{"compound": "hafnon (HfSiO4)", "system": "complex formed by nitrogen substituting for oxygen and interstitial hydrogen (N_O–H_i), charge 0, C1 symmetry, local vibrational mode: the 3rd highest of 3, a bend or wag of H across its bond to N, in a phonon gap", "method": "PBEsol at r2SCAN's lattice", "remark": "its lab check passed, but had no case like this", "harmonic frequency [cm⁻¹]": 748}
{"compound": "amorphous In-Ga-Zn-O (In:Ga:Zn = 3:1:2)", "system": "O atom (bonded to 2 In and 1 Ga at 1.83 to 2.21 Å), pristine, quenched model 4", "method": "HSE06 on r2SCAN geometries", "remark": "such values missed their lab check; a learned potential made the glass", "¹⁷O quadrupolar coupling constant C_Q [MHz]": 5.30}
{"compound": "CH3CHCHN(CH3)CH3 adsorbed on Al-terminated θ-CuAl2(001)", "method": "r2SCAN+rVV10//rev-vdW-DF2", "remark": "the same calculation in rev-vdW-DF2 missed its lab check", "ΔE_ads (negative for stable adsorption) [eV]": -1.86, "ΔEf (vs. CH4(g), NH3(g), H2(g)) [eV]": 3.79}
{"compound": "alpha-Al2O3", "space_group": "No. 167", "system": "zirconium substituting for aluminum (ZrAl), charge -1, spin 1, about C3 symmetry, nucleus: Zr with 6 O at 2.12 to 2.23 Å, part of the defect and with the most spin", "method": "PBEsol on HSE06 geometries", "spin-up minus spin-down electron count in the atom's Voronoi cell [electrons]": 1.218}
{"compound": "a-SiO2 (4.1 OH/nm²)", "system": "band of the N-C stretch of CH3 bonded to N (mixed with the skeletal bend at Hf bonded to three N and O; N-C stretch of CH2 bonded to C and N; the higher in wavenumber of 2 such; 2 modes per cell) at the reacting site before the step O-H* + O-Hf(NEtMe)3* → (O)2Hf(NEtMe)2* + HNEtMe (earlier: Hf(NEtMe)4 binds at O-H and loses NEtMe as HNEtMe), in-plane cell area of 1.5 nm²", "method": "PBEsol", "remark": "not checked against measurements; one small patch, and a learned potential made the glass", "IIR per cell (E ⊥ surface) [km/mol]": 3.7}
{"compound": "Hf0.5Zr0.5O2 (Pca2₁) doped with Ce at 6.25% of the cation sublattice", "system": "(111) thin film under 0% epitaxial strain, equal biaxial, one Hf15Zr15Ce2O64 SQS supercell, single-domain, Cartesian 1 along the longest lattice vector of the polar cell, 3 along +P with fluorite as the zero of polarization", "method": "PBEsol", "remark": "not checked against measurements", "e33 [C m⁻²]": -1.46, "e31 [C m⁻²]": -1.47, "e32 [C m⁻²]": -1.56, "e15 [C m⁻²]": -0.19, "e24 [C m⁻²]": 0.73}
{"compound": "gaseous ZrBr", "system": "name: zirconium monobromide", "method": "PBE0-D3(BJ)//ωB97X-D3(BJ)", "remark": "a ground state's spin is unsure", "IE_v [eV]": 6.69}
{"compound": "C substituting for Si at the Σ9 (221)[1-10] symmetric tilt grain boundary in fluorite CoSi2", "system": "segregation site: most open Si, boundary area per solute atom = 1.27 nm²", "method": "r²SCAN", "remark": "not checked against measurements", "solute binding energy relative to a substitutional site in bulk CoSi2, negative if bound [eV]": -0.08}
{"compound": "SiSiSi adsorbed on the Ir(211) surface", "method": "rev-vdW-DF2", "remark": "an adsorbate's atoms are at most weakly bonded to each other", "shortest Si–Ir bond length between adsorbate and surface [Å]": 2.39, "intramolecular Si–Si bond length of the adsorbed species [Å]": 2.89}
{"compound": "N on O's site in amorphous In-Ga-Zn oxide (In:Ga:Zn = 2:1:3)", "system": "at an O site originally bonded to Zn at 1.88 Å, Zn at 1.92 Å, In at 2.04 Å, Fermi level at the conduction band minimum, against ½N2 and ½O2", "method": "DD-PBE0", "remark": "a learned potential made the glass; not checked against measurements, and a related check on crystals missed; one site in one model; includes a lasting rearrangement of the glass", "E_form, charge state +1 [eV]": 4.67}
{"compound": "hydroxylated m-HfO2(-111) with 2.3 terminal and 2.3 bridging OH groups per nm²", "system": "band of the bend of OH bonded to two Hf (the highest in wavenumber of 4 such; one mode per cell) at the reacting site after the step O-H* + SiMe3(NMe2) → O-SiMe3* + HNMe2, in-plane cell area of 1.3 nm²", "method": "rev-vdW-DF2", "remark": "not checked against measurements; the product may have lower forms", "IIR per cell (E ⊥ surface) [km/mol]": 1.3}
{"compound": "ionizing collision of an electron with a free CHI2 molecule producing CI2 + H⁺ + 2e", "method": "PBE0-D3(BJ)//ωB97X-D3(BJ)", "remark": "not checked against measurements", "0 K thermochemical threshold energy [eV]": 17.58}